Relaxed structures from a DFT study of interstitial N at the 1/2⟨111⟩ edge dislocation in W (Im-3m)

They can include metastable forms and reference structures, such as a clean host or a free molecule. Learned potentials proposed many of the starting structures, and made any amorphous part.

The defect in the dipole's cell (NW609), relaxed in PBEsol with the first 426 atoms held:
610
Lattice="39.8148 0 0 0.4843 31.2347 -2.5757 0 0 7.7272" pbc="T T T"
W 19.298 15.622 -1.289
W 0.711 15.689 -1.291
W 3.355 15.82 -1.294
W 16.659 15.759 -1.286
W 6.01 15.929 -1.294
W 14.012 15.882 -1.284
W 8.679 15.984 -1.291
W 11.351 15.967 -1.287
W 0.592 20.234 -1.29
W 19.429 20.182 -1.291
W 3.272 20.339 -1.292
W 16.762 20.297 -1.286
W 5.967 20.417 -1.292
W 11.377 20.444 -1.288
W 14.076 20.389 -1.286
W 8.672 20.455 -1.29
W 0.388 24.712 -1.285
W 3.152 24.807 -1.289
W 16.925 24.777 -1.291
W 5.909 24.88 -1.291
W 8.663 24.918 -1.29
W 11.415 24.911 -1.289
W 14.168 24.861 -1.289
W 40.011 29.091 -1.287
W 3.028 29.21 -1.289
W 17.08 29.177 -1.29
W 5.849 29.31 -1.29
W 14.257 29.289 -1.29
W 8.653 29.368 -1.291
W 11.45 29.361 -1.29
W 5.374 9.097 -0.057
W 7.901 9.272 -0.063
W 0.574 0.068 -0.001
W 17.627 0.074 -0.002
W 3.426 0.197 -0.001
W 14.772 0.211 -0.003
W 6.273 0.311 -0.003
W 11.928 0.324 0
W 9.102 0.365 -0.002
W 23.455 4.192 0
W 34.573 4.195 0
W 20.657 4.295 0.002
W 37.372 4.295 -0.003
W 0.37 4.408 -0.006
W 17.84 4.415 0.005
W 3.21 4.536 -0.01
W 14.991 4.553 0.006
W 6.105 4.687 -0.01
W 12.079 4.715 -0.001
W 9.093 4.819 0
W 23.569 8.638 -0.002
W 26.292 8.576 -0.002
W 29.019 8.553 -0.001
W 31.748 8.574 0.001
W 34.474 8.634 0.002
W 20.855 8.729 0.001
W 37.193 8.722 -0.002
W 18.154 8.838 0.008
W 39.901 8.827 -0.008
W 2.76 8.949 -0.023
W 15.489 8.968 0.026
W 10.375 9.293 0.041
W 29.024 13.022 -0.001
W 31.713 13.048 0.002
W 23.664 13.137 -0.005
W 26.338 13.055 -0.004
W 34.39 13.124 0.003
W 37.052 13.234 0.002
W 21.007 13.252 -0.003
W 18.364 13.384 -0.001
W 39.701 13.363 0
W 2.523 13.502 -0.004
W 15.731 13.528 0.002
W 5.157 13.643 -0.005
W 7.801 13.742 -0.004
W 13.098 13.666 0.002
W 10.452 13.753 0
W 21.111 17.813 -0.002
W 18.472 17.949 0.001
W 39.592 17.923 -0.003
W 2.43 18.047 -0.005
W 5.097 18.148 -0.005
W 15.82 18.071 0.002
W 7.779 18.21 -0.003
W 10.468 18.217 0
W 13.151 18.166 0.002
W 18.644 22.481 -0.005
W 2.308 22.552 -0.002
W 5.031 22.632 -0.004
W 15.933 22.578 -0.001
W 7.758 22.681 -0.003
W 10.486 22.687 -0.001
W 13.212 22.651 0
W 2.158 26.983 0
W 16.072 27.02 -0.002
W 4.952 27.076 -0.002
W 7.733 27.134 -0.003
W 10.508 27.145 -0.002
W 13.285 27.104 -0.001
W 38.972 31.217 -0.001
W 12.895 9.13 0.063
W 7.845 6.914 1.249
W 36.509 2.071 1.286
W 19.623 2.152 1.289
W 39.346 2.193 1.285
W 2.385 2.325 1.284
W 16.77 2.29 1.288
W 13.895 2.44 1.286
W 5.261 2.468 1.286
W 8.141 2.579 1.282
W 11.014 2.568 1.288
W 28.098 6.325 1.287
W 30.85 6.332 1.288
W 22.591 6.436 1.289
W 25.346 6.362 1.287
W 33.605 6.383 1.288
W 19.829 6.534 1.292
W 36.365 6.465 1.286
W 17.058 6.646 1.3
W 39.13 6.564 1.281
W 2.091 6.674 1.271
W 4.908 6.789 1.259
W 14.248 6.765 1.31
W 11.331 6.902 1.325
W 25.418 10.831 1.284
W 28.12 10.79 1.286
W 30.826 10.796 1.288
W 33.528 10.847 1.29
W 22.728 10.913 1.284
W 36.219 10.936 1.29
W 20.054 11.022 1.287
W 38.894 11.047 1.287
W 17.401 11.149 1.293
W 1.731 11.175 1.279
W 4.355 11.326 1.27
W 14.775 11.3 1.302
W 6.958 11.479 1.267
W 9.565 11.543 1.288
W 12.173 11.461 1.306
W 22.818 15.442 1.283
W 36.124 15.464 1.291
W 20.178 15.576 1.285
W 38.766 15.598 1.287
W 1.592 15.734 1.284
W 17.539 15.714 1.289
W 14.896 15.844 1.292
W 4.239 15.86 1.281
W 12.24 15.945 1.29
W 6.899 15.955 1.283
W 9.57 15.986 1.287
W 1.483 20.271 1.284
W 17.653 20.261 1.288
W 4.169 20.369 1.283
W 6.868 20.435 1.285
W 12.278 20.431 1.289
W 14.973 20.361 1.29
W 9.574 20.457 1.287
W 1.309 24.746 1.289
W 17.845 24.745 1.283
W 4.072 24.835 1.286
W 15.086 24.836 1.286
W 6.828 24.898 1.285
W 9.58 24.921 1.286
W 12.332 24.899 1.287
W 1.141 29.131 1.288
W 18.025 29.135 1.285
W 3.97 29.246 1.286
W 6.786 29.336 1.285
W 12.383 29.343 1.285
W 15.196 29.255 1.286
W 9.586 29.374 1.285
W 3.644 8.994 2.544
W 6.228 9.16 2.504
W 8.746 9.3 2.54
W 18.579 0.028 2.575
W 1.525 0.112 2.575
W 4.377 0.238 2.574
W 15.724 0.166 2.573
W 7.218 0.338 2.571
W 12.874 0.291 2.574
W 10.042 0.362 2.574
W 24.384 4.164 2.575
W 35.505 4.226 2.575
W 21.591 4.258 2.577
W 38.308 4.331 2.572
W 1.313 4.449 2.568
W 18.781 4.373 2.579
W 15.946 4.505 2.583
W 4.167 4.583 2.566
W 7.089 4.737 2.574
W 13.058 4.661 2.581
W 10.076 4.81 2.566
W 24.476 8.614 2.573
W 27.2 8.563 2.574
W 29.928 8.555 2.576
W 32.656 8.59 2.577
W 21.758 8.696 2.575
W 35.381 8.661 2.577
W 19.052 8.8 2.581
W 38.098 8.755 2.572
W 0.982 8.865 2.564
W 16.375 8.921 2.593
W 13.754 9.07 2.625
W 11.222 9.255 2.642
W 27.232 13.038 2.573
W 29.921 13.024 2.576
W 24.554 13.105 2.571
W 32.607 13.068 2.578
W 21.891 13.211 2.572
W 35.28 13.158 2.579
W 19.244 13.339 2.574
W 37.936 13.276 2.577
W 0.766 13.408 2.574
W 16.608 13.479 2.577
W 3.401 13.55 2.571
W 13.976 13.623 2.578
W 6.037 13.683 2.571
W 11.336 13.732 2.577
W 8.685 13.758 2.573
W 37.831 17.834 2.575
W 19.353 17.905 2.576
W 0.66 17.966 2.572
W 16.705 18.033 2.577
W 3.317 18.084 2.57
W 14.043 18.138 2.578
W 5.99 18.174 2.571
W 8.675 18.219 2.573
W 11.364 18.205 2.576
W 0.498 22.487 2.577
W 16.838 22.548 2.574
W 3.215 22.581 2.572
W 14.12 22.63 2.576
W 5.939 22.653 2.572
W 8.667 22.688 2.573
W 11.395 22.68 2.575
W 40.102 26.911 2.577
W 3.09 27.016 2.574
W 17.005 26.986 2.572
W 5.88 27.1 2.573
W 8.658 27.144 2.573
W 11.433 27.137 2.574
W 14.212 27.08 2.574
W 20.015 31.216 2.575
W 3.022 6.712 3.841
W 5.87 6.835 3.829
W 5.223 11.382 3.842
W 7.826 11.514 3.846
W 20.57 2.109 3.864
W 37.454 2.111 3.861
W 0.48 2.236 3.86
W 17.724 2.243 3.864
W 3.342 2.372 3.86
W 14.856 2.39 3.862
W 6.223 2.512 3.862
W 11.973 2.532 3.86
W 9.099 2.584 3.859
W 26.263 6.345 3.862
W 29.015 6.322 3.863
W 31.768 6.345 3.864
W 23.51 6.408 3.863
W 34.524 6.407 3.863
W 20.75 6.499 3.866
W 37.286 6.497 3.86
W 0.238 6.599 3.854
W 17.984 6.607 3.872
W 15.193 6.724 3.884
W 8.96 6.919 3.85
W 12.319 6.864 3.899
W 26.318 10.813 3.861
W 29.022 10.786 3.862
W 31.728 10.808 3.864
W 23.624 10.882 3.859
W 34.427 10.874 3.866
W 20.943 10.983 3.861
W 37.113 10.971 3.865
W 18.283 11.105 3.866
W 39.78 11.088 3.86
W 2.609 11.222 3.852
W 15.648 11.246 3.874
W 13.041 11.413 3.883
W 10.437 11.53 3.874
W 23.701 15.4 3.858
W 34.358 15.382 3.868
W 21.058 15.53 3.86
W 37.005 15.508 3.865
W 39.646 15.643 3.862
W 18.419 15.668 3.863
W 2.473 15.778 3.858
W 15.778 15.802 3.867
W 5.124 15.897 3.857
W 13.127 15.916 3.867
W 7.788 15.974 3.86
W 10.46 15.981 3.864
W 18.542 20.222 3.863
W 39.518 20.195 3.863
W 2.377 20.306 3.859
W 15.868 20.331 3.865
W 5.068 20.395 3.859
W 7.77 20.447 3.861
W 13.178 20.412 3.865
W 10.476 20.453 3.863
W 2.231 24.778 3.863
W 16.005 24.808 3.861
W 4.99 24.859 3.861
W 7.746 24.911 3.861
W 10.498 24.919 3.862
W 13.25 24.882 3.862
W 18.971 29.092 3.86
W 2.086 29.171 3.863
W 16.137 29.217 3.861
W 4.91 29.28 3.861
W 13.319 29.319 3.861
W 7.72 29.356 3.861
W 10.518 29.371 3.861
W 16.676 0.12 5.149
W 5.325 0.277 5.149
W 13.822 0.253 5.149
W 8.161 0.356 5.148
W 36.438 4.259 5.149
W 39.246 4.369 5.146
W 2.259 4.491 5.142
W 5.133 4.634 5.141
W 11.078 4.768 5.137
W 25.384 8.593 5.149
W 39.001 8.79 5.146
W 1.873 8.905 5.135
W 4.513 9.043 5.108
W 7.064 9.223 5.073
W 28.128 13.027 5.149
W 25.445 13.078 5.147
W 22.777 13.173 5.147
W 20.125 13.295 5.148
W 1.645 13.455 5.149
W 4.278 13.598 5.146
W 6.918 13.717 5.147
W 38.711 17.879 5.149
W 1.544 18.008 5.147
W 4.206 18.118 5.146
W 6.884 18.195 5.147
W 17.742 22.515 5.148
W 4.122 22.608 5.147
W 6.848 22.669 5.148
W 17.939 26.949 5.147
W 6.806 27.119 5.148
W 9.583 27.148 5.149
W 15.141 27.052 5.149
W 39.438 0.025 5.15
W 2.475 0.155 5.151
W 10.984 0.347 5.151
W 22.524 4.224 5.152
W 33.644 4.167 5.151
W 19.72 4.334 5.154
W 16.896 4.459 5.158
W 14.028 4.606 5.156
W 8.095 4.783 5.159
W 28.11 8.556 5.15
W 30.838 8.562 5.152
W 33.565 8.611 5.153
W 22.663 8.666 5.15
W 36.287 8.69 5.151
W 19.952 8.763 5.154
W 17.263 8.878 5.163
W 14.616 9.017 5.187
W 12.057 9.2 5.225
W 9.556 9.3 5.156
W 30.817 13.033 5.152
W 33.499 13.094 5.154
W 36.167 13.195 5.154
W 38.819 13.319 5.152
W 17.486 13.431 5.151
W 14.854 13.577 5.154
W 12.218 13.703 5.154
W 9.568 13.762 5.15
W 20.233 17.86 5.15
W 17.589 17.992 5.153
W 14.932 18.106 5.154
W 9.572 18.221 5.15
W 12.259 18.189 5.153
W 1.403 22.52 5.151
W 15.027 22.606 5.151
W 9.577 22.69 5.15
W 12.304 22.668 5.151
W 1.223 26.947 5.152
W 4.022 27.047 5.15
W 12.358 27.123 5.15
W 18.675 2.197 6.44
W 38.399 2.151 6.436
W 1.431 2.28 6.436
W 15.814 2.339 6.439
W 4.301 2.42 6.437
W 12.933 2.49 6.436
W 7.182 2.55 6.436
W 10.057 2.582 6.439
W 27.181 6.332 6.438
W 29.933 6.325 6.439
W 24.428 6.383 6.439
W 32.686 6.362 6.44
W 35.444 6.435 6.438
W 21.671 6.467 6.441
W 38.208 6.53 6.435
W 1.163 6.636 6.426
W 18.907 6.569 6.446
W 3.961 6.749 6.413
W 6.849 6.882 6.393
W 27.219 10.799 6.437
W 29.924 10.788 6.439
W 32.629 10.825 6.441
W 21.835 10.947 6.436
W 24.52 10.855 6.435
W 35.324 10.903 6.442
W 38.005 11.008 6.439
W 0.849 11.131 6.433
W 19.167 11.063 6.44
W 16.523 11.196 6.447
W 3.483 11.273 6.424
W 6.089 11.435 6.417
W 8.694 11.537 6.429
W 24.584 15.362 6.433
W 35.241 15.422 6.443
W 21.938 15.485 6.435
W 37.886 15.553 6.44
W 16.128 6.685 6.456
W 13.293 6.811 6.466
W 10.273 6.922 6.451
W 13.906 11.357 6.457
W 11.304 11.501 6.455
W 27.836 24.12 -1.377
W 27.296 19.735 -1.316
W 29.911 19.697 -1.293
W 32.516 19.806 -1.273
W 24.689 19.886 -1.313
W 22.072 20.046 -1.3
W 35.122 19.965 -1.278
W 37.752 20.109 -1.285
W 31.911 24.316 -1.26
W 25.183 24.425 -1.328
W 34.654 24.489 -1.265
W 22.428 24.558 -1.311
W 37.446 24.605 -1.275
W 19.679 24.674 -1.298
W 28.541 28.668 -1.277
W 31.431 28.695 -1.277
W 25.653 28.756 -1.28
W 34.308 28.828 -1.279
W 22.768 28.916 -1.29
W 37.171 28.966 -1.283
W 19.914 29.051 -1.291
N 29.187 25.36 -0.599
W 26.532 22.022 -0.069
W 26.238 4.12 0.001
W 29.013 4.096 0.002
W 31.789 4.124 0.002
W 26.38 17.538 -0.008
W 29.031 17.48 -0.007
W 31.682 17.523 0
W 34.32 17.641 0.001
W 23.742 17.666 -0.009
W 36.954 17.784 0
W 29.06 21.925 -0.028
W 23.967 22.22 -0.038
W 34.103 22.189 0.039
W 36.735 22.335 0.012
W 21.324 22.362 -0.015
W 39.415 22.45 0.004
W 27.464 26.477 0.005
W 33.504 26.619 0.032
W 24.522 26.659 -0.007
W 21.68 26.793 -0.012
W 36.35 26.752 0.013
W 18.869 26.913 -0.006
W 39.169 26.875 0.005
W 27.614 30.894 0.006
W 30.442 30.886 0.014
W 24.77 30.997 0.004
W 33.273 30.967 0.009
W 21.916 31.129 0.001
W 36.123 31.09 0.002
W 31.552 22.021 0.059
W 30.672 26.524 0.072
W 29.207 24.345 1.244
W 26.172 24.375 1.243
W 25.278 1.926 1.291
W 28.08 1.87 1.293
W 30.875 1.888 1.293
W 22.458 2.03 1.289
W 33.685 1.964 1.292
W 25.469 15.327 1.28
W 28.137 15.261 1.283
W 30.809 15.268 1.287
W 33.474 15.344 1.291
W 28.169 19.717 1.267
W 30.782 19.726 1.295
W 25.557 19.828 1.264
W 33.384 19.852 1.299
W 22.946 19.995 1.273
W 35.997 20.014 1.296
W 20.311 20.136 1.283
W 38.635 20.152 1.289
W 32.759 24.394 1.335
W 23.36 24.517 1.26
W 35.591 24.53 1.31
W 20.597 24.638 1.276
W 38.364 24.642 1.297
W 29.499 28.641 1.307
W 26.616 28.725 1.302
W 32.406 28.748 1.318
W 23.724 28.87 1.289
W 35.268 28.877 1.299
W 20.863 29.007 1.284
W 38.119 29.008 1.292
W 27.392 21.993 2.487
W 24.843 22.172 2.529
W 27.163 4.106 2.577
W 29.937 4.098 2.578
W 32.715 4.143 2.578
W 27.263 17.509 2.566
W 29.915 17.484 2.571
W 24.621 17.619 2.567
W 32.563 17.556 2.576
W 35.199 17.688 2.577
W 21.989 17.764 2.571
W 29.89 21.985 2.574
W 32.402 22.066 2.633
W 34.974 22.241 2.601
W 22.214 22.32 2.555
W 19.539 22.441 2.568
W 37.624 22.376 2.585
W 28.488 26.455 2.65
W 31.515 26.49 2.608
W 25.496 26.602 2.551
W 22.626 26.749 2.562
W 34.445 26.663 2.597
W 37.293 26.795 2.587
W 19.806 26.874 2.568
W 28.556 30.882 2.586
W 31.379 30.9 2.59
W 25.721 30.957 2.582
W 34.225 31.01 2.585
W 22.868 31.085 2.578
W 37.073 31.133 2.578
W 29.039 19.694 3.841
W 26.425 19.776 3.835
W 23.818 19.943 3.843
W 27.165 24.327 3.764
W 24.297 24.477 3.823
W 21.516 24.599 3.846
W 26.214 1.901 3.868
W 29.01 1.867 3.87
W 31.81 1.906 3.87
W 23.4 1.992 3.865
W 34.625 1.998 3.866
W 26.357 15.298 3.857
W 29.027 15.256 3.86
W 31.698 15.287 3.864
W 31.645 19.765 3.874
W 34.251 19.908 3.877
W 21.192 20.092 3.855
W 36.872 20.064 3.869
W 30.787 24.3 3.858
W 33.721 24.447 3.883
W 36.519 24.567 3.882
W 18.759 24.71 3.856
W 39.286 24.678 3.869
W 27.577 28.673 3.88
W 30.454 28.654 3.89
W 24.685 28.816 3.865
W 33.343 28.774 3.878
W 36.217 28.921 3.872
W 21.814 28.963 3.861
W 39.067 29.051 3.867
W 28.147 17.487 5.143
W 30.799 17.498 5.15
W 25.5 17.577 5.142
W 22.865 17.715 5.145
W 28.229 21.909 5.072
W 25.694 22.107 5.079
W 23.093 22.274 5.122
W 20.434 22.402 5.139
W 26.45 26.538 5.128
W 23.572 26.705 5.133
W 20.742 26.835 5.141
W 25.312 4.14 5.152
W 28.088 4.098 5.153
W 30.862 4.108 5.154
W 33.442 17.598 5.152
W 36.076 17.736 5.153
W 30.712 21.974 5.196
W 33.239 22.133 5.194
W 35.849 22.289 5.172
W 38.517 22.413 5.158
W 29.513 26.335 5.231
W 32.51 26.551 5.17
W 35.402 26.709 5.167
W 38.231 26.836 5.158
W 26.667 30.92 5.159
W 29.496 30.873 5.161
W 32.326 30.935 5.16
W 23.821 31.038 5.156
W 35.173 31.048 5.155
W 20.964 31.175 5.152
W 38.024 31.176 5.152
W 27.148 1.882 6.445
W 29.942 1.874 6.446
W 32.745 1.932 6.444
W 24.34 1.957 6.442
W 35.568 2.035 6.441
W 21.514 2.07 6.441
W 27.246 15.276 6.433
W 29.919 15.258 6.438
W 32.586 15.312 6.441
